Simulation summary

| formula | system | method | remark | ¹⁷O quadrupole coupling C_Q (eQV_zz/h) [MHz] | ηQ |
|---|---|---|---|---|---|
| amorphous InGaZnO₄ with a low mass density of 5.24 g cm⁻³ | O atom (bonded to 2 In and 1 Ga; 2.88 Å from the defect) at interstitial H (charge -1; as a hydroxyl; nearest metals Ga at 2.5 Å, In at 2.8 Å, Zn at 3.1 Å, Ga at 3.2 Å and Zn at 5.4 Å) | r2SCAN meta-GGA | such values missed their lab check; a learned potential made the glass; it may ionize in a larger cell; metals trap two of the electrons, and in HSE06 such forms are almost never as stable as charge +1; includes a lasting rearrangement of the glass | 4.00 | 0.63 |